According to vdW-DF, N3P5Sn3Zr3 [P-6] (remark: doubtful: so small a gap may close between the k-points) has a calculated E_gap of 0.09 eV. At the PBE level, CoFeMn2 [F-43m] (-1% equibiaxial strain in (111)) shows a density of states within about 0.2 eV of the Fermi energy of 1.040 states/eV per atom, a Fermi velocity averaged over the Fermi surface of 1.851 10⁵ m/s, a spin polarization near EF of 65.13 %, a largest on-site spin moment of 2.549 μB, a strain energy Es of 3.066 meV/atom and an average in-plane stress (tensile positive) of -4.287 GPa. According to SevenNet-0 (machine-learned potential), WVSi2 [Pmc21] (remark: without LO-TO splitting) has a highest Γ-point phonon frequency of 431 cm-1. At the PBEsol level, C2HfZr [R-3m] (remark: doubtful) shows a density of 9.762 g/cc. At the r²SCAN level, WMo3S8 [Imm2] (+2.4% biaxial strain in the (010) plane) shows an electron effective mass m* of 0.60 m₀. According to r²SCAN, In2AlAsSb2 [I-4m2] (remark: doubtful: it includes the strain energy of another functional's geometry) has a formation enthalpy of -0.28 eV per atom. According to r²SCAN, Ca2FeH6 [Fm-3m] has a lowest zone-centre optic mode frequency (negative when imaginary) of 217.1 cm-1. According to PBEsol, CGe2HfSi2 [P3m1] has an atomic volume of 18.9 Å3/atom.